Computed values

Formula  Space group  Functional  Ratio of absorption cross-section to particle volume for a small sphere suspended in water at wavelengths of 400 to 700 nm [μm²/μm³]  Ratio of absorption cross-section to particle volume for a small sphere suspended in water at wavelengths of 700 to 1350 nm [μm²/μm³]
Y6RuTe2  P-62m, no. 189  r2SCAN+rVV10  20  6.7
MnCo2GaN  P4/mmm, no. 123  r2SCAN meta-GGA  14  6.4
Mg8In2Ga3  Cmmm  r2SCAN meta-GGA  10  4.4
YIn2GeTe4  P2/m, no. 10  r2SCAN+rVV10  9.7  2.9
Hf4NSe5  C2/m, no. 12  r2SCAN meta-GGA  15  5.6
La2Zn5Al3  P-4m2, no. 115  r2SCAN meta-GGA  14  4.8
CrPdPt2  P4/mmm  r2SCAN meta-GGA  16  3.1
BaSrSi2  Pmc21  r2SCAN meta-GGA  12  5.0
L10 CrPt  P4/mmm, no. 123  r2SCAN meta-GGA  7.5  4.4
Y2Ir3Si5  Ibam, no. 72  r2SCAN meta-GGA  14  7.1
NiPtAl2  P4/mmm, no. 123  r2SCAN meta-GGA  19  9.3
Nd2Bi  I4/mmm  r2SCAN+rVV10  15  7.6
Sr2Pd2Al  Fdd2, no. 43  r2SCAN meta-GGA  33  5.5
La3Pt2  R-3, no. 148  r2SCAN meta-GGA  25  4.6
YCo3Ni2  P6/mmm, no. 191  r2SCAN meta-GGA  15  4.6
HfGa2Al  I-4m2  r2SCAN meta-GGA  6.6  5.9
Ta3In  P4/mmm, no. 123  r2SCAN meta-GGA  11  3.8
Ag3InGa3  P63/mmc  r2SCAN meta-GGA  8.6  1.6
Pt2MnAl  P4/mmm, no. 123  r2SCAN meta-GGA  15  4.7
W4Mo3  I4/mmm, no. 139  r2SCAN meta-GGA  9.5  5.2
SrCaAu4Sn2  R-3m, no. 166  r2SCAN meta-GGA  25  2.9
YRuSi2  P21/m  r2SCAN meta-GGA  13  7.5
ScGe (scandium monogermanide)  Immm, no. 71  r2SCAN meta-GGA  14  6.1
ZrRh3In2  Cmmm, no. 65  r2SCAN meta-GGA  12  6.6
CaIn2Ga4  Cmcm, no. 63  r2SCAN meta-GGA  9.9  3.2
Ba3Au  P4/mmm, no. 123  r2SCAN meta-GGA  44  9.8
MgIr  Cmmm  r2SCAN meta-GGA  16  4.6
LiMgPb2  P4/mmm, no. 123  r2SCAN meta-GGA  32  0.65
LaGeSi  I-4m2, no. 119  r2SCAN meta-GGA  18  4.5
La3Zn4Sn4  Immm, no. 71  r2SCAN meta-GGA  12  4.9
Sr2PtAgZn6  C2/m, no. 12  r2SCAN meta-GGA  26  4.0
CoPt  C2/m, no. 12  r2SCAN meta-GGA  12  3.3